Calculated properties

r2SCAN meta-GGA run on GeSiY (Cmcm, orthorhombic) finished: theoretical band gap = 0.00 eV